compound & space group & system & theory & remark & electron effective mass m* [mₑ] \\
\hline
cyclohexaselenium (selenium) & - & external pressure of 4.5 GPa & HSE06+D3 & doubtful & 0.27 \\
ZnNbVO6 & Cm & - & LDA & doubtful & 2.73 \\